Calculated properties

compound  case  theory  Cu Bader charge (ground state) [e]  QTAIM charge of Cu in the presence of the core hole, including the hole's charge [e]
pristine Cu(111)  surface Cu atom (bonded to 9 Cu, and to O of the adsorbate; 0.1 Å above the adsorbate-free surface's top heavy atom) beside intact adsorbed acetone, coverage 1.14 per nm²  r2SCAN on r2SCAN+rVV10 geometries  0.18  0.67